First-principles data

Calculations on substitutional C on the N site in GaAl7N8 (space group Cm) (ordered alloy, substitution at a 2a site surrounded by 3 aluminum and 1 gallium atoms on average 1.91 Å away, grown to best favour this substitution, with carbon and nitrogen chemical potentials of 0 and -1.3 eV referenced to the pure elements) with r2SCAN with HSE06 band edges (remark: an unsure finite-size correction; not checked against measurements) yield a formation energy E_f of the defect with charge +5 for a Fermi level at the top of the valence band of 2.68 eV and a formation energy E_f of the defect with charge +4 for a Fermi level at the top of the valence band of 2.70 eV.